First-principles data

Cl-saturated Si(001)-(2×1) surface, reaction BH3(g) + Cl* → BH2* + HCl(g) (exchange with a surface group; the two bonds swap partners) at a surface Si atom, 2.36 nm² cell by r2SCAN+rVV10 (remark: its k-points omit Γ, so the gap may be too wide) => lowest unoccupied level of the slab (after the step, with any gaseous product gone, relative to vacuum) -4.47 eV